When barium iron niobate (No. 123) (P4/mmm-ordered, unlike-pair fraction 33%) is calculated with DFT (PBEsol), the unit cell dimension a is 3.993 Å, the unit-cell edge length c is 8.243 Å, the ρ is 6.563 g/cc and the mean nearest-neighbor separation is 2.138 Å.